DFT results

At the PET-MAD-S 1.6 (machine-learned potential) level, SrScPt2Ga2 [P-3m1] shows an elastic constant C44 of 25.76 GPa, a Poisson's ratio (Hill average) of 0.325, a longitudinal speed of sound in a polycrystal of 3.739 km/s, a transverse speed of sound in a polycrystal of 1.905 km/s and an elastic Debye temperature of 231.6 K. At the LDA level, TaW2Mo [F-43m, No. 216] shows an elastic constant C44 of 116.1 GPa, a Poisson's ratio (Hill average) of 0.306, a longitudinal speed of sound in a polycrystal of 5.255 km/s, a transverse speed of sound in a polycrystal of 2.779 km/s and an elastic Debye temperature of 369.9 K. According to PET-OMat-S (machine-learned potential), MgNi3Ag2 [P-3m1, No. 164] has an elastic constant C44 of 29.70 GPa, a Poisson's ratio (Hill average) of 0.389, a longitudinal speed of sound in a polycrystal of 4.402 km/s, a transverse speed of sound in a polycrystal of 1.878 km/s and an elastic Debye temperature of 262.3 K. At the PET-OMat-S (machine-learned potential) level, In4AlAsSb4 [R3m, No. 160] shows an elastic constant C44 of 16.62 GPa, a Poisson's ratio (Hill average) of 0.292, a Vickers hardness (empirical estimate) of 2.912 GPa, a longitudinal speed of sound in a polycrystal of 3.571 km/s, a transverse speed of sound in a polycrystal of 1.936 km/s and an elastic Debye temperature of 198.9 K. According to SevenNet-l3i5 (machine-learned potential), ScIn3S6 [R3, No. 146] has an elastic constant C44 of 16.93 GPa, a Poisson's ratio (Hill average) of 0.366, a longitudinal speed of sound in a polycrystal of 4.830 km/s, a transverse speed of sound in a polycrystal of 2.218 km/s and an elastic Debye temperature of 263.4 K. According to SevenNet-0 (machine-learned potential), WRu2Pd [P4/mmm, No. 123] has an elastic constant C44 of 110.5 GPa, a Poisson's ratio (Hill average) of 0.392, a longitudinal speed of sound in a polycrystal of 5.333 km/s, a transverse speed of sound in a polycrystal of 2.251 km/s and an elastic Debye temperature of 309.2 K. At the PBEsol level, CdIn4Sb4S [R3m] shows an elastic constant C44 of 17.15 GPa, a Poisson's ratio (Hill average) of 0.306, a longitudinal speed of sound in a polycrystal of 3.555 km/s, a transverse speed of sound in a polycrystal of 1.881 km/s and an elastic Debye temperature of 195.6 K. At the MACE-MPA-0 (machine-learned potential) level, CrTiSiC3 [P3m1, No. 156] shows an elastic constant C44 of 48.60 GPa and a Poisson's ratio (Hill average) of 0.309.